| formula | system | method | remark | energy change of reaction from isolated reactants to adsorbed products [eV] |
|---|---|---|---|---|
| clean W(110) surface | reaction Mo(C6H6)2 → C12H11Mo* + H* (by C-H scission) at a full inhibitor layer of acetic acid (bound by AcOH → C2H3O2* + ½ H2; 7.4 per nm²), less one molecule per cell,, surface cell area 1.48 nm² | optB88-vdW//r2SCAN+rVV10 | not checked against measurements; a product has no bond to the surface, and might desorb; a structure isn't fully relaxed | 1.08 |